{"compound": "zinc-blende Ge₀.₅Si₀.₅", "system": "C(Ge), ordered structure, neutral charge state", "method": "HSE06 (partly with r²SCAN force constants) + T-matrix and Boltzmann transport", "remark": "the same calculation in r2SCAN missed its lab check; the real, disordered material conducts heat much less well", "defect density threshold for 10% suppression of κph at T = 300 K [cm^-3]": 1e+19, "defect density threshold for 50% suppression of κph at T = 300 K [cm^-3]": 1.5e+20}